With r²SCAN+rVV10, we obtain for RbLi₂(NH₂)₃ [Cmcm] a mean electron mass of 0.49 m_e. Calculations on C₇H₄BrF₂NO [P2₁2₁2₁] with r²SCAN+rVV10 yield a mean electron mass of 7.20 m_e. With r²SCAN+rVV10, we obtain for C₁₁H₉NO₄ [P-1] a mean electron mass of 2.80 m_e. Calculations on Li₂CaNpTe₄ [P2/m] with r²SCAN+rVV10 yield a mean electron mass of 2.80 m_e. Calculations on PbMnVCl₆ [P-31c] with r²SCAN+U+rVV10 yield a mean electron mass of 1.20 m_e. With r²SCAN+rVV10, we obtain for CsLi₂P [Pmmn] a mean electron mass of 0.35 m_e. With r²SCAN+rVV10, we obtain for bismuthyl nitrate [Aem2] a mean electron mass of 1.00 m_e. Calculations on C₂₁H₃₄O₄SSi [P1] with r²SCAN+rVV10 yield a mean electron mass of 8.60 m_e. Calculations on AuIn₃O₆ [P-1] with DFT (r2SCAN) yield a mean electron mass of 0.24 m_e. Calculations on Cu₄HfS₄ [I-42m] with DFT (r2SCAN) yield a mean electron mass of 0.57 m_e. Calculations on TlAsO₃ [R-3] with r²SCAN+rVV10 yield a mean electron mass of 0.88 m_e. Calculations on C₃Se₂Cl₄ [P2₁/m] with r²SCAN+rVV10 yield a mean electron mass of 2.70 m_e. Calculations on C14H34N12O12S4 [P-1] with r²SCAN+rVV10 yield a mean electron mass of 30.00 m_e. Calculations on K₂NaGaBr₄ [P2/m] with r²SCAN+rVV10 yield a mean electron mass of 0.65 m_e. With r²SCAN+rVV10, we obtain for Ag₂CuTaTe₄ [P-42m] a mean electron mass of 1.10 m_e. With r²SCAN+rVV10, we obtain for borazane [Cmc2₁] a mean electron mass of 0.77 m_e. Calculations on ThNAt [P4/nmm] with r²SCAN+rVV10 yield a mean electron mass of 0.87 m_e. With r²SCAN+rVV10, we obtain for CH₅SeSBr₃ [P1] a mean electron mass of 0.21 m_e. Calculations on La2AgScTe5 [Cmc21] with r²SCAN+rVV10 yield a mean electron mass of 0.75 m_e. Calculations on K4InPu3O12 [I4/mmm] with DFT (r2SCAN) yield a mean electron mass of 20.00 m_e. With DFT (r2SCAN), we obtain for Rb3ScV2O8 [P-3m1] a mean electron mass of 1.60 m_e. With DFT (r2SCAN), we obtain for strontium pyrophosphate [Pnma] a mean electron mass of 0.53 m_e. With DFT (r2SCAN), we obtain for RbCr2PaO8 [C2/m] a mean electron mass of 2.50 m_e. With r²SCAN+U+rVV10, we obtain for RbCo₂SbBr₈ [R-3] a mean electron mass of 9.70 m_e.